DFT results

crystal	symmetry	case	method	remark	result
Cu2FeAlTe4	P-4m2	double counting: fixed, kelvin: 600	r2SCAN+DMFT at 600 K with a fixed double counting	-	magnetic-ion contribution to the states at the poorer edge of the DMFT gap (0 if there is no gap or a wide band sets it) 0.00 %
orthorhombic aluminum niobium oxide (Al$_2$NbO$_5$)	#58	-	DFT (r2SCAN)	-	mass density 3.86 g cm⁻³; ΔE vs. competing phases 79 meV per atom; cohesive energy per atom 6.51 eV per atom
orthorhombic yttrium platinum telluride (Y$_2$PtTe$_3$)	#63	-	a learned potential, on a structure that the potential relaxed and DFT didn't	-	volume of the MLFF-optimized structure without DFT optimization 26.20 Å^3/atom; E$_f$ (MLIP energy and geometry, not DFT-relaxed) -1.303 eV per atom; ΔE$_{MLIP}$ vs. competing phases (MLIP-relaxed, not DFT-relaxed) 124 meV per atom
SrZr2O5	P63	-	DFT (r2SCAN)	-	computed band-gap energy 3.58 eV
Zn3FeO4	P4/mmm	-	r2SCAN+U	-	mass density 6.64 g cm⁻³; ΔE vs. competing phases 93 meV per atom
rhombohedral TlH$_3$Br$_4$ (0001) surface	#167	-	r2SCAN+rVV10	-	surface energy per unit area 0.16 J/m^2
triclinic NbSbSe$_4$	#2	-	r2SCAN+rVV10	-	computed band-gap energy 0.58 eV
SrCr3Ga5	P4/nmm	-	DFT (r2SCAN)	the magnetic order is undecided	magnetization M 0.00 μB per atom
Nb3CrGaN	P213	-	DFT (r2SCAN)	-	bulk modulus B$_0$ 199 GPa
Zn2MoO5	C2	-	DFT (r2SCAN)	-	bulk modulus B$_0$ 131 GPa
YZn3Ga	I4mm	no spin	r2SCAN+rVV10	-	volume per atom 17.6 Å^3/atom
hexagonal barium scandium oxide (Ba$_3$Sc$_4$O$_9$)	#176	-	hybrid DFT (HSE06)	-	computed band-gap energy 4.96 eV
TiIBr	P3m1	-	r2SCAN+D4	-	mass density 4.65 g cm⁻³; ΔE vs. competing phases 19 meV per atom
orthorhombic gallium ruthenium oxide (Ga$_2$RuO$_6$)	#33	-	DFT (r2SCAN)	-	mass density 5.49 g cm⁻³; ΔE vs. competing phases 71 meV per atom; cohesive energy per atom 4.72 eV per atom
monoclinic magnesium gold indium selenide (MgAuInSe$_2$)	#11	-	r2SCAN+rVV10	-	mass density 7.03 g cm⁻³; ΔE vs. competing phases 50 meV per atom; cohesive energy per atom 3.55 eV per atom; density of states at the Fermi level 0.08 per eV per atom
monoclinic magnesium aluminum oxide (Mg$_2$Al$_2$O$_5$)	#10	-	DFT (r2SCAN)	-	formation energy -3.16 eV per atom
Sc3Pt2In3	P-62m	(10-10) surface	DFT (r2SCAN)	-	surface energy per unit area 1.31 J/m^2
V3Mn3C	Fd-3m	(100) surface	DFT (r2SCAN)	-	surface energy per unit area 2.77 J/m^2
tetragonal Ni-Pd-Sn compound NiPd$_6$Sn	#123	-	DFT (PBEsol)	-	highest magnetic moment on any atom 0.76 Bohr magnetons; μ$_{0M}$ 0.00 T; magnitude of the spin polarisation P at the Fermi energy 0.00 %; min(E$_{non}$-FM) − E$_{FM}$ -4 meV per magnetic atom
Hf2Ti2C3	C2/m	-	PBEsol+DMFT at 600 K with a fixed double counting, paramagnetic	-	energy gap from paramagnetic DMFT 0.0 eV; mass renormalisation factor within DMFT 1.09; DMFT electronic specific heat coefficient per formula unit 6.7 mJ/(mol K²); maximum root-mean-square z component of the instantaneous local moment in DMFT 1.52 Bohr magnetons; largest long-lived local moment of the paramagnet along a single axis from dynamical mean-field theory 0.07 Bohr magnetons
NbMoMn3P5	P-6m2	-	r2SCAN+rVV10	-	formation energy -0.70 eV per atom
tetragonal Ca$_3$Nd$_3$Cu$_3$AlO$_{12}$	#129	-	DFT (r2SCAN)	4f moments left out	highest magnetic moment on any atom 0.49 Bohr magnetons; μ$_{0M}$ 0.00 T
GaTi4O8	Cm	-	r2SCAN+U	the magnetic order is undecided	highest magnetic moment on any atom 0.34 Bohr magnetons; μ$_{0M}$ 0.07 T; magnitude of the spin polarisation P at the Fermi energy 77 %; min(E$_{non}$-FM) − E$_{FM}$ 0.0 meV per magnetic atom
YFeSi	Pnma	-	DFT (PBEsol)	-	volume per atom 16.1 Å^3/atom
MgThN2	Pnma	-	DFT (r2SCAN)	-	formation energy -1.46 eV per atom
Zr3MoN5	C2/m	-	DFT (r2SCAN)	-	volume per atom 12.0 Å^3/atom
nevskite (BiSe)	#164	(0001) surface	r2SCAN+rVV10	-	WF 4.90 eV
orthorhombic copper oxide (Cu$_4$O)	#51	-	DFT (r2SCAN)	-	mass density 7.69 g cm⁻³; ΔE vs. competing phases 108 meV per atom; cohesive energy per atom 3.88 eV per atom; density of states at the Fermi level 0.17 per eV per atom
tetragonal lithium chromium selenide (LiCr$_4$Se$_5$)	#87	-	r2SCAN+rVV10	-	formation energy -0.85 eV per atom
RuIrSn6	C2/m	-	DFT (r2SCAN)	-	magnetization M 0.00 μB per atom
monoclinic nickel aluminum zirconium nitride (Ni$_2$AlZr$_2$N$_5$)	#12	-	DFT (r2SCAN)	-	highest magnetic moment on any atom 1.40 Bohr magnetons; μ$_{0M}$ 0.00 T; min(E$_{non}$-FM) − E$_{FM}$ -182 meV per magnetic atom
triclinic indium titanium oxide (InTiO)	#1	-	DFT (r2SCAN)	-	highest magnetic moment on any atom 0.69 Bohr magnetons; μ$_{0M}$ 0.00 T; magnitude of the spin polarisation P at the Fermi energy 0.00 %